PBEsol gives cubic barium titanate (space group Pm-3m) (Imma input cell, applied pressure 4 GPa) a calculated density of 6.322 g cm⁻³, a mean nearest-neighbour (NN) spacing of 2.134 Å and a shortest Ti nearest-neighbor distance of 1.971 Å. As measured, BaTiO3 (cubic, Pm-3m) at ambient pressure has a density of 6.02 g/cm³.

r²SCAN predicts that monoclinic Cd8Se3Te5 (space group Pm) (Pm ordering, 50% unlike pairs) has a calculated density of 5.621 g cm⁻³, a mean nearest-neighbour (NN) spacing of 2.728 Å, a lattice constant a of 7.832 Å, a b-axis length of 4.532 Å, a c-axis length of 15.00 Å and a conventional-cell β of 100.2 deg.

PBEsol gives orthorhombic AlCl8Mg2Tl (space group Cmmm) a calculated density of 3.028 g cm⁻³, a mean nearest-neighbour (NN) spacing of 2.386 Å, a lattice constant a of 7.865 Å, a b-axis length of 9.237 Å, a c-axis length of 8.508 Å and an avg. 1NN shell distance (Cl site) of 2.729 Å.

PBEsol predicts that cubic IrW (space group Pm-3m) has a calculated density of 20.54 g cm⁻³, a mean nearest-neighbour (NN) spacing of 2.703 Å, a lattice constant a of 3.121 Å and an average nearest-neighbor distance at the 8-coordinate Ir site of 2.703 Å.

PBEsol predicts that PdAuZn2Ge2 (space group R3m) has a calculated density of 9.012 g cm⁻³, a mean nearest-neighbour (NN) spacing of 2.549 Å, a lattice constant a of 4.204 Å, a c-axis length of 20.92 Å and an average nearest-neighbor distance at the 8-coordinate Pd site of 2.552 Å.

PBEsol gives NbBGe2 (space group R3m) a calculated density of 6.870 g cm⁻³, a mean nearest-neighbour (NN) spacing of 2.372 Å, a lattice constant a of 3.192 Å, a c-axis length of 20.46 Å and an average nearest-neighbor distance at the 3-coordinate Nb site of 2.276 Å.

rev-vdW-DF2 gives trigonal CPbSnV (space group P3m1) a calculated density of 8.048 g cm⁻³, a mean nearest-neighbour (NN) spacing of 2.380 Å, a lattice constant a of 3.367 Å, a c-axis length of 24.52 Å and an avg. 1NN shell distance (V site) of 1.975 Å.

r²SCAN gives Ga5P2As2Sb (space group Imm2) a calculated density of 4.958 g cm⁻³, a mean nearest-neighbour (NN) spacing of 2.440 Å, a lattice constant a of 4.015 Å, a b-axis length of 4.016 Å, a c-axis length of 28.34 Å and an average nearest-neighbor distance at the 4-coordinate Ga site of 2.459 Å.

PBEsol predicts that hexagonal MoNbRu6 (space group P-6m2) has a calculated density of 11.77 g cm⁻³, a mean nearest-neighbour (NN) spacing of 2.679 Å, a lattice constant a of 5.466 Å, a c-axis length of 4.335 Å and an average nearest-neighbor distance at the 12-coordinate Nb site of 2.712 Å.

r²SCAN predicts that monoclinic CNY (space group C2/m) has a calculated density of 4.487 g cm⁻³, a mean nearest-neighbour (NN) spacing of 1.698 Å, a lattice constant a of 6.532 Å, a b-axis length of 3.755 Å, a c-axis length of 6.954 Å and a conventional-cell β of 94.32 deg.

PBE gives Cs3CoBr5 (space group I4/mcm) (spins alternating (101) planes) a calculated density of 3.810 g cm⁻³ and a mean nearest-neighbour (NN) spacing of 2.980 Å.

PBEsol predicts that CoMn (space group P-6m2) has a calculated density of 9.429 g cm⁻³, a mean nearest-neighbour (NN) spacing of 2.405 Å, a lattice constant a of 2.437 Å, a c-axis length of 3.900 Å and an average nearest-neighbor distance at the 12-coordinate Mn site of 2.421 Å.